Computed values

formula	system	theory	remark	C 1s XPS binding energy referred to the vacuum level of the surface before adsorption and calibrated to a single measured peak [eV]
α-cristobalite SiO2 (101) with silanol number αOH = 4.9 nm⁻² (single silanols)	C atom (in C4H11NSi; bonded to 3 H and N) of the adsorbed product of the step O-SiMe2(NMe2)* + H → O-SiMe2(NMeCH2)* + H2 (earlier: SiMe2(NMe2)2 binds at O-H and loses NMe2 as HNMe2), adsorption density 0.61 nm⁻²	r2SCAN ΔSCF on r2SCAN+rVV10 geometries	its lab check passed, but had no case like this; the product may have lower forms	291.25